Computed values

According to DFT (LDA), a (001) superlattice of perovskite SrTiO3 and SrZrO3 (3 and 1 cation planes in turn, stress-free, space group Pc, pseudocubic axes a ≤ b) (remark: the same calculation in PBEsol on the r2SCAN+rVV10 structure missed its lab check; its symmetry isn't settled) has a high-frequency dielectric constant along a of 5.73, a high-frequency dielectric constant along b of 5.73 and a high-frequency dielectric constant along c of 5.78. At the DFT-PBEsol level, N diffusion along the coincidence interface between Cu (111) and Ru (0001) (13:12 interface supercell, azimuthal rotation 16.1°, misfit strain of -2.7% and -2.7% taken up by Ru) (remark: the same calculation in r2SCAN missed its lab check; an idealized interface) shows an energy of the N interstitial relative to the lowest-energy N configuration there of 0.00 eV. According to PBE0-D3(BJ)//ωB97X-D3(BJ), the product complex of the gas-phase ligand exchange Sc(N(CH3)2)3 + SiH2Cl2 → Sc(N(CH3)2)2Cl + SiH2ClN(CH3)2 (total electron spin 0) (remark: not checked against measurements) has a relative enthalpy ΔH at 298 K (isolated reactants taken as zero) of -227.0 kJ mol⁻¹. According to DFT-PBEsol, the band of the wag of SH2 bonded to Zn (mixed with the rock of SH2 bonded to Zn; the higher in wavenumber of 2 such; one mode per cell) at the reacting site after the step S-H* + HfCl4 → S-HfCl3* + HCl on ZB ZnS(110) at a coverage of 1 H2S per top-layer Zn (2/3 as H2S*, 1/3 as SH* + H*) (1.2 nm² per periodic cell) (remark: not checked against measurements; the product may have lower forms; rough, from few k-points) has an in-plane IR intensity per cell (x + y) of 3.4 km/mol. At the DFT (r2SCAN) level, a C substitutional on O paired with a F substitutional on O in bixbyite In2O3 (charge -1, C1 symmetry, local vibrational mode: the 3rd highest of 3, in a phonon gap) (remark: its lab check passed, but had no case like this) shows a harmonic frequency ω of 278 cm-1 and a harmonic frequency with ¹⁸O substituted for ¹⁶O at a nearby O site of 277 cm-1. At the DFT-PBEsol level, randomly placed Ar atoms on Mo sites in Mo (Im-3m) (6.0 per 100 lattice sites) shows an atomic RMSD from ideal lattice sites of 0.12 angstrom and an ε₁,max over all cells, relative to the perfect crystal at equal volume, ±2 points of 0.5 %. At the r²SCAN ΔSCF on HSE06 geometries level, an O atom (bonded to 3 Hf at 1.92 to 2.13 Å; 3.9 Å from the defect's centre; 3.2 Å into the amorphous HfO2 from the other interface) at an O vacancy (charge +2; 5.5 Å into the amorphous HfO2 from the interface) in a stack of amorphous HfO2 on amorphous SiO2 (remark: atoms' shifts narrowly missed their lab check; one small model of the interface) shows a core-level shift (CLS) of O 1s from its mean binding energy inside the pristine (defect-free) amorphous HfO2 of 0.32 eV. According to r²SCAN with a full core hole, an O atom (neighbours Ga at 1.89 Å (which has 6 O), In at 2.06 Å (5 O), In at 2.11 Å (5 O)) in a-In-Ga-O (cation ratio In:Ga = 1:2) (quenched, defect-free, sample ID 3, 1 eV broadening applied, energy calibrant: measured ZnO peak) (remark: such values missed their lab check; a learned potential made the glass) has an E_onset (O K-edge, σ = 0.25 Mb) of 531.78 eV, an intensity-weighted mean energy of the O K-edge absorption (528–548 eV) of 538.77 eV, an energy of the 1st of 3 peaks in the oxygen K-edge X-ray absorption spectrum of 533.4 eV, an absorption peak position E_peak at the O K edge (peak 2 of 3) of 537.3 eV and a position of the 3rd of 3 oxygen K-edge X-ray absorption peaks of 539.7 eV. According to r²SCAN+rVV10, the band of the bend of OH bonded to Ti (mixed with the Ti-O stretch of OH bonded to Ti; the 4th highest in wavenumber of 4 such; one mode per cell) on hydroxylated anatase TiO2(001), with 4.7 terminal OH per nm² (1.3 nm² cell) (remark: not checked against measurements; the real surface's full reconstruction is left out; less sure, as it couples to atoms that were held) has an infrared intensity I_⊥ (per cell, field perpendicular to the surface plane) of 1.2 km/mol. At the rev-vdW-DF2//r²SCAN+rVV10 level, the removal of one surface atom as NH3(g) on AlN(0001) with every outermost Al singly capped (NH2:NH3 = 3:1), after adsorptive uptake of 2.0 HF nm⁻² (1.00 nm² slab cell) (remark: not checked against measurements; an upper bound; the polar slab has an unscreened field) shows an energy of removal at the most favourable site found, using surface ligands where any are needed of 0.35 eV. According to B2GP-PLYP-D3(BJ)//ωB97X-D3(BJ), the gas-phase dissociation Cu(MeCp)2 → Cu(MeCp) + MeCp (remark: not checked against measurements) has a D_0 of 1.70 eV. At the LAK on r²SCAN geometries level, a Ga atom (bonded to 4 O and 1 H; to 5 O without the defect; 1.82 Å from the defect) at an O vacancy holding one H (charge +1; as H on metal; the missing O was bonded to 3 Ga and 1 Zn; nearest metals Ga at 1.8 Å, Ga at 2.0 Å, Ga at 2.4 Å, Zn at 2.6 Å and Ga at 3.6 Å) in non-crystalline In–Ga–Zn oxide with [In]:[Ga]:[Zn] = 1:4:1 (remark: such values missed their lab check; a learned potential made the glass) shows a ⁷¹Ga quadrupolar coupling constant C_Q of 13.2 MHz.